Cs2Rb3AuP2 in P63/mmc, no. 194 by r2SCAN+rVV10 shifted to the HSE06 gap => real part of the refractive index at 589 nm with the electric field perpendicular to c 2.47, RI at 589 nm (along c) 2.83
Ba3PuTi2O9 in P-3m1, no. 164 by r2SCAN shifted to the HSE06 gap => real part of the refractive index at 589 nm with the electric field perpendicular to c 2.22, RI at 589 nm (along c) 2.28
CsRbNpO4 in I4mm, no. 107 by r2SCAN shifted to the HSE06 gap => real part of the refractive index at 589 nm with the electric field perpendicular to c 1.97, RI at 589 nm (along c) 1.95
CaBi2S4 in R-3m, no. 166 by r2SCAN shifted to the HSE06 gap + SOC => real part of the refractive index at 589 nm with the electric field perpendicular to c 3.91, RI at 589 nm (along c) 3.41
Ba2Y2Zn8O13 in Cm, no. 8 by r2SCAN shifted to the HSE06 gap => refractive index at 589 nm in a direction 39° from the a axis 1.94, refractive index nb at 589 nm 1.95, principal index of refraction at λ = 589 nm with vibration direction 38° from c 1.96
(NH4)2C4O4 in P21/c by r2SCAN+rVV10 shifted to the HSE06 gap => refractive index at 589 nm in a direction 23° from the a axis 1.49, principal index of refraction at λ = 589 nm with vibration direction 14° from c 1.95, refractive index nb at 589 nm 1.95
CuGeTeO6 in C2/c, no. 15 by r2SCAN shifted to the HSE06 gap => refractive index nb at 589 nm 1.99, index of refraction at 589 nm almost perpendicular to the ab-plane 1.99, refractive index at 589 nm in a direction 7° from the a axis 2.01
SrCdGeSe4 in Ama2, no. 40 by r2SCAN+rVV10 shifted to the HSE06 gap => na(589 nm) 2.54, refractive index nb at 589 nm 2.60, RI at 589 nm (along c) 2.79
C16H16O7 in Fdd2, no. 43 by r2SCAN+rVV10 shifted to the HSE06 gap => na(589 nm) 1.69, refractive index nb at 589 nm 1.65, RI at 589 nm (along c) 1.60
AcBeGaO4 in I-4 by r2SCAN shifted to the HSE06 gap => real part of the refractive index at 589 nm with the electric field perpendicular to c 1.83, RI at 589 nm (along c) 1.81
K2As2P in Fmmm by r2SCAN+rVV10 shifted to the HSE06 gap => na(589 nm) 2.70, refractive index nb at 589 nm 1.98, RI at 589 nm (along c) 1.99
C6H6Br2O3 in C2/c, no. 15 by r2SCAN+rVV10 shifted to the HSE06 gap => refractive index nb at 589 nm 1.75, refractive index at 589 nm in a direction 45° from the a axis 1.78, principal index of refraction at λ = 589 nm with vibration direction 15° from c 1.96